Ag2HgSn in F-43m, cubic | PET-OMAD-S (machine-learned potential) | lowest optical phonon frequency at Γ (imaginary shown as negative): 67.79 cm^-1
HfTiI8 in P2, monoclinic | PBE+D3(BJ) | volume: 38.0 A^3/atom
InGaS2, 2D form, uniaxial strain of +3% in the sheet plane, transverse to the shortest primitive vector | PBE+D3(BJ) | calculated lowest direct band-gap energy E_dir: 1.880 eV
FeAl in Pm-3m, +2% uniaxial strain along [001], other dimensions held | PBE | magnetization M: 0.37 μ_B/atom
wurtzite CdS | PBEsol | conduction-band effective mass: 0.12 m0; vs expt.: electron mass 0.2 m_e (at Γ)
praseodymium orthoferrite (PrFeO3) | PBE+U (remark: 4f levels left out) | calculated band gap on the k-point mesh, which may exceed the true gap (0 if below 0.1 eV): 2.86 eV
ScGe2SbTe5 in P3m1 | rVV10 | bulk modulus B0: 41 GPa
Pt7Rh3 in P3m1, trigonal | PET-OMat-S (machine-learned potential) | volume: 15.3 A^3/atom